Calculations on MgPb$_4$SnSe$_4$S$_2$ [#10] with PET-OMAD-S (machine-learned potential) (remark: doubtful: the cell and its end members may not have kept one structure) yield a mixing energy relative to MgPb$_4$SnS$_6$ and MgPb$_4$SnSe$_6$ in the P2/m structure of 7.343 meV/atom.